| crystal | symmetry | system | functional | remark | result |
|---|---|---|---|---|---|
| alpha-quartz SiO2 | P3221 | Zr on Si's site next to interstitial K, charge 0, spin 1/2, about C1 symmetry, nucleus: K with 8 O at 2.43 to 3.04 Å, part of the defect, 3.22 Å from the atom with the most spin | PBEsol on HSE06 geometries | this charge is never the stable one | ³⁹K nuclear quadrupole coupling constant (NQCC), eQV_zz/h -4.94 MHz; N↑ − N↓ in the atom's Voronoi cell 0.012 electrons |
| wurtzite AlN | P63mc | K on Al's site, charge -1, spin 1/2, about Cs symmetry, nucleus: K with 5 N at 2.29 to 3.10 Å, part of the defect, 2.29 Å from the atom with the most spin | hybrid DFT (HSE06) | - | ³⁹K nuclear quadrupole coupling constant (NQCC), eQV_zz/h 5.39 MHz; EFG asymmetry parameter η 0.25; N↑ − N↓ in the atom's Voronoi cell 0.049 electrons; s-projected spin magnetization within the atom's PAW sphere 0.001 electrons; atomic p spin population ρp (PAW sphere) 0.026 electrons; Nd↑ − Nd↓ in the atom's PAW sphere 0.011 electrons |